Simulation summary

[PET-OMat-S (machine-learned potential)] cubic Zn4SeS3 in P-43m, No. 215: shear modulus (Hill average) = 32.40 GPa, Young's modulus (Hill average) = 83.46 GPa, elastic constant C11 = 92.57 GPa, elastic constant C12 = 52.14 GPa, elastic constant C44 = 44.45 GPa, Poisson's ratio (Hill average) = 0.288
[PET-OMat-S (machine-learned potential)] orthorhombic TiTaRuPt in Pmmm, No. 47: lowest optical phonon at the zone centre (negative if imaginary) = 89.20 cm⁻¹
[WC] CoFe in Cmmm, +1.5% uniaxial strain along [100]: magnetic moment = 2.15 μB/atom [observed: unstrained CoFe (phase not stated): saturation moment per atom = 2.4 μB (293 K)]
[SevenNet-l3i5 (machine-learned potential)] Ge2HfSnO6 in P4/mmm: formation energy = -1.54 eV/atom
[GGA-PBE] cubic TlCl in Fm-3m, No. 225 (remark: doubtful): static dielectric constant = 24.8 [observed: TlCl (phase not stated): static permittivity = 31.9 (at 1 MHz)]
[SCAN] Sn2SSe, isolated sheet, uniaxially strained by +2.4% along a shortest lattice vector, transverse dimensions unchanged: energy relative to the unstrained cell = 3.551 meV/atom, uniaxial stress, positive in tension = 1.009 N/m
[CHGNet 0.3.0 (machine-learned potential)] monoclinic In3Al3Sb3PAs2 in Cm, No. 8 (remark: doubtful: it relaxed to a cell whose proportions differ from the given one's by over 8%): volume = 28.4 Å³/atom
[GGA-PBE] tetragonal Mg6Zn2CN in P4/mmm, No. 123, (100) biaxial strain, ε = -0.8%: volume = 16.3 Å³/atom